Simulation summary

| formula | space group | functional | result |
|---|---|---|---|
| Ge2 O6 Zr1 | C2/c | r²SCAN | electron mass 29° off the ab-plane normal 0.52 mₑ; conduction-band effective mass at 29° from the a axis 0.68 mₑ; electron effective mass along the b axis 4.7 mₑ |
| Al2 Cs3 H9 | P6₃/mmc | r²SCAN | effective mass of conduction electrons within the a–b plane 0.57 mₑ; m_e*[001] 0.45 mₑ |
| Al1 Ca1 F5 | P2₁2₁2₁ | r²SCAN | m_e*[001] 0.54 mₑ; electron effective mass along the b axis 0.55 mₑ; m_e*[100] 0.57 mₑ |
| Ag2 F9 K3 Pd1 | P3̄m1 | r²SCAN | effective mass of conduction electrons within the a–b plane 0.58 mₑ; m_e*[001] 1.4 mₑ |
| KNaPb2Cl6 | R3 | r2SCAN+rVV10 | effective mass of conduction electrons within the a–b plane 1.1 mₑ; m_e*[001] 1.1 mₑ |
| thiourea (CH₄N₂S) | Pnma | r2SCAN+rVV10 | m_e*[001] 0.99 mₑ; electron effective mass along the b axis 1.5 mₑ; m_e*[100] 4.1 mₑ |
| Li4 Pm1 Se8 Tm3 | R3̄m | r²SCAN | effective mass of conduction electrons within the a–b plane 0.44 mₑ; m_e*[001] 0.62 mₑ |
| Cs3 Ho2 Nd1 Se6 | C2/m | r2SCAN+rVV10 | m_e*[100] 0.44 mₑ; electron effective mass along the b axis 0.44 mₑ; effective electron mass along c* 0.58 mₑ |
| NaTl2Ni2F7 | I4/mmm | r2SCAN+U | effective mass of conduction electrons within the a–b plane 0.57 mₑ; m_e*[001] 7.6 mₑ |
| F4 O2 Os1 Tl2 | C2/m | r²SCAN | electron effective mass along the b axis 1.0 mₑ; conduction-band effective mass along the [101] axis 1.6 mₑ; conduction-band effective mass at 25° from the c axis 17 mₑ |
| Ag1 Br4 Ir1 | C2/m | r2SCAN+rVV10 | electron effective mass along the b axis 0.50 mₑ; m_e*[100] 3.2 mₑ; effective electron mass along c* 28 mₑ |
| La3Si2O7Cl3 | P21 | r²SCAN | electron effective mass along the b axis 13 mₑ |
| C₁₂H₂₂N₆O₁₀ | P1̄ | r2SCAN+rVV10 | electron effective mass along the b axis 9.1 mₑ; conduction-band effective mass at 8° from the c axis 39 mₑ |
| As1 Br1 O4 Th1 | C2/m | r²SCAN | electron effective mass along the b axis 1.8 mₑ; conduction-band effective mass at 4° from the c axis 1.8 mₑ; effective electron mass at 4° to the a* axis 9.6 mₑ |
| K1 O2 Y1 | P6₃/mmc | r²SCAN | effective mass of conduction electrons within the a–b plane 0.80 mₑ; m_e*[001] 0.76 mₑ |
| Ba1 Cd1 F4 | Cmc2₁ | r²SCAN | m_e*[001] 0.57 mₑ; m_e*[100] 0.57 mₑ; electron effective mass along the b axis 0.67 mₑ |
| CeV3(BO3)4 | R32 | r2SCAN+U | effective mass of conduction electrons within the a–b plane 46 mₑ; m_e*[001] 25 mₑ |
| Sb2 Si1 Te4 | R3̄m | r2SCAN+rVV10 | effective mass of conduction electrons within the a–b plane 0.11 mₑ; m_e*[001] 0.45 mₑ |
| Rb3TlTe4 | Immm | r2SCAN+rVV10 | electron effective mass along the b axis 0.13 mₑ; m_e*[100] 2.1 mₑ; m_e*[001] 27 mₑ |
| V3OF11 | Pc | r2SCAN+U+rVV10 | m_e*[001] 2.1 mₑ; electron effective mass along the b axis 14 mₑ |
| Br4 Cl3 Ta3 Te1 | P3m1 | r2SCAN+rVV10 | effective mass of conduction electrons within the a–b plane 5.3 mₑ; m_e*[001] 1.2 mₑ |
| Ac1 Fr1 S2 | R3̄m | r2SCAN+rVV10 | effective mass of conduction electrons within the a–b plane 0.50 mₑ; m_e*[001] 0.58 mₑ |
| Mg4CoO5 | P-1 | r2SCAN+U | effective electron mass along a direction 3° from [010] 13 mₑ; effective mass m_n* for electrons 16° away from [111] 26 mₑ |
| C₁₀H₁₀MnN₄O₁₀ | P2₁/c | r2SCAN+rVV10 | m_e*[100] 3.9 mₑ; electron effective mass along the b axis 6.7 mₑ; effective electron mass along c* 12 mₑ |